Computed values

According to ωB97M-V//r2SCAN+rVV10, the reaction O-H* + Hf(NEtMe)4 → O-Hf(NEtMe)3* + HNEtMe (Hf(NEtMe)4 = tetrakis(ethylmethylamido)hafnium) on β-Si<sub>3</sub>N<sub>4</sub>(0001) with 6.0 OH/nm² and 6.0 NH/nm² (1.50 nm² surface unit cell) (remark: not checked against measurements; the slab has a lower form) has a reaction energy (from the separated reactants to the adsorbed products) of -1.98 eV, a reaction energy (from the separated reactants to the separated products) of -1.71 eV and a desorption energy of the gaseous product of 0.27 eV. At the HSE06 on r2SCAN+rVV10 geometries level, monoclinic (P21/c) ZrO<sub>2</sub> where Al and Ga occupy 3.12% and 3.12% of the cation sites and compensating vacancies occupy 1.56% of the O sites (fully relaxed, single Zr<sub>30</sub>AlGaO<sub>63</sub> SQS) (remark: not checked against measurements) shows a highest filled level relative to the polar Pca21 phase's (aligned at the anions) of 0.06 eV and a lowest empty level relative to the polar Pca21 phase's (aligned at the anions) of 0.10 eV. At the LAK on r2SCAN geometries level, a Zn atom (bonded to 4 O; 2.95 Å from the defect) at an O vacancy holding one H (charge +1; as H on metal; the missing O was bonded to 1 Ga and 2 Zn; nearest metals Ga at 1.8 Å, Zn at 2.0 Å, Zn at 2.3 Å, Zn at 2.9 Å and Zn at 3.2 Å) in amorphous In-Ga-Zn oxide (In:Ga:Zn = 5:1:3) (remark: such values missed their lab check; a learned potential made the glass) shows a quadrupole coupling C_Q of ⁶⁷Zn of 25.8 MHz. At the r2SCAN + Landauer transport level, N at the asymmetric 82° grain boundary (-1 3 -2)/(-1 0 1) in C54 TiSi2 (lowest arrangement found, 4.97 solute atoms per nm², with a the shortest axis and c the longest) (remark: this method missed its lab check on pure metals' clean boundaries; the solute changed the boundary's structure; a lower structure may exist) shows a specific resistance added to the clean boundary's of 0.29 fΩ m², a specific resistance of 2.30 fΩ m², a mean electron reflection probability (incident from the (-1 3 -2) grain) of 58.9 %, a mean electron reflection probability (incident from the (-1 0 1) grain) of 59.9 % and a Landauer conductance per area of 0.2587 ×10¹⁵ S/m². According to rev-vdW-DF2, the reaction chain-C6* → CCCC* + C2* on Al-terminated γ-TiAl(110) (chain-C6: a chain of bare carbon atoms) (remark: not checked against measurements) has a reaction energy (each species adsorbed separately) of 0.57 eV. According to optB88-vdW//r2SCAN+rVV10, the reaction O-H* + Hf(NMe2)4 → O-Hf(NMe2)3* + HNMe2 (Hf(NMe2)4 = tetrakis(dimethylamido)hafnium) at a full inhibitor layer of trimethoxy(propyl)silane (bound by Si(nPr)(OMe)3 + H* → SiC5H13O2* + CH4O; 2.5 per nm²) on amorphous HfO<sub>2</sub> surface with an OH density of 6.7 nm⁻² (1.19 nm² surface unit cell) (remark: not checked against measurements; one patch of a glass that a learned potential made) has a reaction energy (from the separated reactants to the adsorbed products) of 0.44 eV and a reaction energy (from the separated reactants to the separated products) of 0.30 eV. At the HSE06 ΔSCF on r2SCAN+rVV10 geometries level, a C atom (in C5HF6O2; bonded to 3 F and C; C-F 1.33 to 1.35 Å, C-C 1.55 Å) of reacted hexafluoroacetylacetone (enol) (split into C5HF6O2 (on Si) and H (on O)) on SiO<sub>2</sub> (amorphous, dried, strained and exposed Si, free OH: 1.4/nm²) (θ = 0.69 nm⁻²) (remark: its lab check passed, but had no case like this; one small patch, and a learned potential made the glass; the surface is metastable, as it has a lower form; other products may be lower) shows a core-level C 1s binding energy (from the vacuum level of the adsorbate-free surface, calibrated to one measured line) of 298.30 eV. At the r2SCAN+rVV10//rev-vdW-DF2 level, I atom transfer from adsorbed AlClI to the Al-terminated Al<sub>3</sub>Ta(110) surface, leaving AlCl* (remark: this method puts whole depositions too far uphill) shows a reaction energy (each species adsorbed separately) of 0.51 eV. According to harmonic transition-state theory on RPBE//rev-vdW-DF2, the reaction CH2CH* → CH2C* + H* on Ru(0001) has a log10 of the forward rate constant in s⁻¹ (200 °C) of 12.7, a log10 of the forward rate constant in s⁻¹ (300 °C) of 12.8, a log10 of the forward rate constant in s⁻¹ (400 °C) of 12.8 and a log10 of the backward rate constant in s⁻¹ (300 °C, per site at unit coverages) of 7.8. At the HSE06 on r2SCAN geometries level, an In atom (bonded to 6 O; 3.79 Å from the defect) at an O vacancy holding one H (charge +1; as H on metal; the missing O was bonded to 3 In and 1 Ga; nearest metals Ga at 1.9 Å, In at 2.2 Å, In at 2.4 Å, In at 2.6 Å and Ga at 3.6 Å) in amorphous InGaZnO4 (remark: such values missed their lab check, which had only other elements; a learned potential made the glass) shows a quadrupole coupling C_Q of ¹¹⁵In of 175 MHz. At the RPBE + dilute-defect thermodynamics level, Ru<sub>2</sub>Al<sub>3</sub> (I4/mmm) (0.2 at.% Al-rich) (remark: the same calculation in r2SCAN missed its lab check on diffusion in compounds; uses lower magnetic states in which it wasn't relaxed) shows an effective activation energy at 300 °C of diffusion by the Al antisite-vacancy pair, formation plus migration (along c) of 3.36 eV. According to r2SCAN meta-GGA, the vacancy-nitrogen pair (V<sub>C</sub>–N<sub>C</sub>) in 3C-SiC (in the lowest-energy configuration along its migration path) (remark: a rival form or path lies close; the pair may not be bound; not checked against measurements) has a relaxation volume (charge +2, Fermi level at the valence band top) of -3.6 Å³ and a relaxation volume (charge +2, Fermi level at the conduction band bottom) of -4.5 Å³.